At the DFT-PBEsol level, IrPdGe in No. 129 (+2% biaxial strain in the (100) plane) (remark: doubtful) shows an energy relative to the unstrained cell of 8.606 meV/atom.